- CaLaAlO4 [I4mm], (100) slab, 5.6 Å film: DFT-PBEsol electron affinity 1.86 eV
- GaAl2N3 [P-3m1], (11-20) slab, 4.4 Å film: PET-OMAD-S (machine-learned potential) surface energy 2.97 J/m2
- Ga4Sb3P [P-43m]: DFT-PBE transverse speed of sound in a polycrystal 2.501 km/s, elastic Debye temperature 273.5 K
- β-Si3N4, (0001) slab, 4.4 Å film: DFT (LDA) ionization energy 6.12 eV
- ZnO [P6_3mc], Cu replacing Zn (Cu_Zn) (site 1 of 2), 25% Cu: DFT-PBE (remark: doubtful) net spin moment of the cell 0.480 μB, largest spin moment on one atom 0.283 μB
- GeBiSbTe4 [R3m], neutral Bi vacancy, 28-atom cell: r2SCAN+rVV10 mean outward shift of the defect site's first shell of neighbours -0.011 Å, largest shift of a host atom 0.259 Å
- MgZnIn4O8 [F-43m]: r2SCAN+D4 volume 12.6 Å³/atom
- cubic perovskite CaNiH3, Sr replacing Ca (Sr_Ca), 1 in 8: DFT-r2SCAN (remark: doubtful) density of states within about 0.4 eV of the Fermi level 0.191 states/eV per atom